First-principles data

HfO2 [Pca21], Sc on Hf's site next to Ti on Hf's site, charge 0, spin 1/2, about C1 symmetry, nucleus: O with 1 Ti at 2.03 Å, 1 Hf at 2.30 Å and 1 Sc at 2.38 Å, with the most spin by DD-PBE0 on HSE06 geometries (remark: a lower, rearranged state exists; the electron may be partly the host's own) -> isotropic ¹⁷O hyperfine coupling a -45.7 MHz, axial ¹⁷O hyperfine coupling b (A∥ = a + 2b) -122 MHz, quadrupole coupling eQVzz/h of ¹⁷O -13.1 MHz, net spin on the atom (in its Voronoi cell) 0.813 electrons